Compound	Space group	Case	Theory	Remark	Result	measured
CSe₂	Cmce, orthorhombic	-	r2SCAN+D3(BJ)	-	mh* (harmonic average over directions) 0.777 m_0	-
C2H4FNS	P-1	at 3 GPa	TM	-	calculated electronic band gap 2.74 eV	-
PtZr	Pm-3m	-	rev-vdW-DF2	-	calculated electronic band gap 0.00 eV	PtZr (A3): band gap = 0 eV (a metal, no gap)
Zr₃TiO₈	P-43m, cubic	at 2.5 gigapascals	HSE06 hybrid DFT	-	calculated electronic band gap 5.24 eV	-
SrBaNb2O6	P4/mmm	-	SevenNet-l3i5 (machine-learned potential)	-	lowest Γ-point phonon frequency excluding acoustic modes (imaginary reported as negative) 58.81 cm^-1	-
InSbTe₂	C2/m, monoclinic	-	HSE06 hybrid DFT	doubtful: it includes the strain energy of another functional's geometry	formation energy per atom -0.19 eV/atom	-
CaHgGe	P6₃/mmc, hexagonal	-	MS1	-	589 nm reflectivity 62.79 %; RI at 589 nm 3.813; absorption index k at 589 nm 4.222; RI at 193 nm 1.092; absorption index k at 193 nm 1.962	-
PtPd₂Au	P4/mmm, tetragonal	(001)-plane biaxial strain: +3%, cell clamped out of plane	PET-OMat-S (machine-learned potential)	-	strain energy Es 29.39 meV per atom; average in-plane stress (tensile positive) 9.063 GPa	-
Ni₃Bi₂Te₂	C2/m, monoclinic	-	WC	doubtful: the average over energy may be far from the value at the Fermi level itself, and can even change the other way	D(E) averaged from about 0.2 eV below to about 0.2 eV above EF 0.619 states/eV per atom	-
Rh₃Zn₂	R-3m, rhombohedral	-	DFT (PBEsol)	-	V/N 13.6 Å³ per atom	-
Na₂SnF₆	P-31m, trigonal	-	MS-B86bl	-	V/N 14.7 Å³ per atom	-
Hf₂TaGe₆	C222, orthorhombic	-	HSE06 hybrid DFT	-	formation energy per atom -0.41 eV/atom	-